Calculations on a full inhibitor layer of pyrrole (bound by pyrrole + OH* → C4H4N* + H2O) on amorphous Al2O3 with 7.2 OH per nm² (1.11 nm² cell, 2.7 molecules per nm²) with optB88-vdW//r2SCAN+rVV10 (remark: r2SCAN+rVV10 missed its lab check on layers' densities and losses; one patch of a glass that a learned potential made; sensitive to the site; the slab has a lower form; this layer may not form) yield a mean reaction energy per molecule of 0.12 eV and a reaction energy of putting back the most weakly held molecule of 0.14 eV.

Calculations on a full inhibitor layer of chlorotrimethylsilane (bound by SiMe3Cl + H* → SiC3H9* + HCl) on a-SiO2 with an OH site density of 4.1 sites/nm² (lateral cell area 1.45 nm², 2.8 molecules per square nanometre) with ωB97M-V//r2SCAN+rVV10 (remark: r2SCAN+rVV10 missed its lab check on layers' densities and losses; one patch of a glass that a learned potential made; the slab has a lower form; this layer may not form) yield a mean reaction energy per molecule of -0.26 eV and a reaction energy of putting back the most weakly held molecule of -0.05 eV.

With RPBE//r2SCAN+rVV10, we obtain for a full inhibitor layer of acetylacetone (enol) (bound by Hacac → C5H7O2* + ½ H2) on clean copper (111) surface (lateral cell area 1.48 nm², 2.7 molecules per square nanometre) (remark: r2SCAN+rVV10 missed its lab check on layers' densities and losses) a mean reaction energy per molecule of 1.22 eV and a reaction energy of putting back the most weakly held molecule of 1.49 eV.

Calculations on a full inhibitor layer of (dimethylamino)trimethylsilane (bound by SiMe3(NMe2) + F* → C2H6N* + SiC3H9F) on amorphous HfO2 bearing 6.7 fluorine atoms per square nanometer (lateral cell area 1.19 nm², 2.5 molecules per square nanometre) with rev-vdW-DF2//r2SCAN+rVV10 (remark: r2SCAN+rVV10 missed its lab check on layers' densities and losses; another form might fill its gaps; one patch of a glass that a learned potential made; the slab has a lower form; this layer may not form) yield a mean reaction energy per molecule of -0.11 eV and a reaction energy of putting back the most weakly held molecule of 0.00 eV.

With rev-vdW-DF2//r2SCAN+rVV10, we obtain for a full inhibitor layer of benzotriazole (bound by benzotriazole + NH2* → C6H4N3* + NH3) on amorphous Si3N4 surface with 4.3 NH2 nm⁻² and 4.3 NH nm⁻² (lateral cell area 1.16 nm², 3.4 molecules per square nanometre) (remark: r2SCAN+rVV10 missed its lab check on layers' densities and losses; one patch of a glass that a learned potential made; the slab has a lower form) a mean reaction energy per molecule of -0.28 eV and a reaction energy of putting back the most weakly held molecule of -0.01 eV.

With rev-vdW-DF2//r2SCAN+rVV10, we obtain for a full inhibitor layer of aniline (bound by aniline → C6H6N* + ½ H2) on clean ruthenium (0001) surface (lateral cell area 1.57 nm², 1.9 molecules per square nanometre) (remark: r2SCAN+rVV10 missed its lab check on layers' densities and losses) a mean reaction energy per molecule of -2.30 eV and a reaction energy of putting back the most weakly held molecule of -2.03 eV.

With ωB97M-V//r2SCAN+rVV10, we obtain for a full inhibitor layer of butanal (bound by butanal + H* → C4H9O*) on Si(100)-(2×1), with one H on each dimer atom (1.18 nm² cell, 6.8 molecules per nm²) (remark: r2SCAN+rVV10 missed its lab check on layers' densities and losses; this layer may not form) a mean reaction energy per molecule of -1.96 eV and a reaction energy of putting back the most weakly held molecule of -1.99 eV.

With optB88-vdW//r2SCAN+rVV10, we obtain for a full inhibitor layer of acetylacetone (enol) (bound by Hacac → C5H7O2* + ½ H2) on clean molybdenum (110) surface (lateral cell area 1.54 nm², 3.3 molecules per square nanometre) (remark: r2SCAN+rVV10 missed its lab check on layers' densities and losses; this form may be reached only by further steps) a mean reaction energy per molecule of -2.55 eV and a reaction energy of putting back the most weakly held molecule of -1.49 eV.